According to DFT (LDA), neutral N_i in monoclinic CaB2N4H16 (space group C2/m) (69 atoms per supercell) has a net spin moment of the cell of 1 μB and a largest spin moment on one atom of 0.226 μB.

At the DFT (r2SCAN) level, neutral V_Nb (site 2 of 5) in tetragonal Nb14WFe (space group P4/mmm) (vs. pure elements, 32 atoms/cell) shows a formation energy of 2.19 eV.

At the PET-OMat-S (machine-learned potential) level, neutral Sb_As (site 2 of 3) in triclinic ordered Ga0.5Al0.5As0.5Sb0.5 (space group P1) (vs. pure elements, 36 atoms/cell) shows a formation energy of 0.50 eV.

According to TM, the orthorhombic FrLi2As(010) surface (space group Pmmn) (d_slab = 7.0 Å) has an ionization potential of 2.76 eV.

According to SevenNet-l3i5 (machine-learned potential), neutral V_P (site 1 of 2) in monoclinic In6N2P3As (space group Cm) (vs. pure elements, 36 atoms/cell) has a formation energy of 1.34 eV.

According to DFT (PBEsol), the monoclinic Au4Ag3Sn2(100) surface (space group C2/m) (d_slab = 4.4 Å) has a work function of 4.15 eV.

According to hybrid DFT (HSE06), the cubic Fr2KYBr6(110) surface (space group Fm-3m) (d_slab = 8.2 Å) has an electron affinity of 1.90 eV.

At the DFT (r2SCAN) level, As_N in hexagonal Co3N (tricobalt nitride) (space group P6_322) (1 in every 6 substituted) shows a lattice constant a of 4.639 Å, a lattice constant c of 4.421 Å, a mean distance from the doped site to its 6 nearest neighbours of 2.268 Å and a change in volume per atom of 8.245 %.

According to hybrid DFT (HSE06), Ga4Al4AsSb7 (space group Cm) has a calculated widest gap near the Fermi level of 1.020 eV and a calculated gap between filled and empty levels of 1.020 eV.

According to BEEF-vdW, the hexagonal Co4PdNi(11-20) surface (space group P-6m2) (d_slab = 7.6 Å) (remark: doubtful: it includes the strain energy of another functional's geometry) has a surface energy of 2.06 J/m2.

According to AM05, neutral V_Se in cubic ordered ScSe0.25S0.75 (space group Pm-3m) (vs. pure elements, 32 atoms/cell) (remark: doubtful: it includes the strain energy of another functional's geometry) has a formation energy of 3.37 eV.

According to optB88-vdW, Zn_Al (site 3 of 3) in rhombohedral Cu4Al3 (space group R3m) (dopant: Zn, 16.7%) has a density of states within about 0.4 eV of the Fermi level of 0.281 states/eV per atom.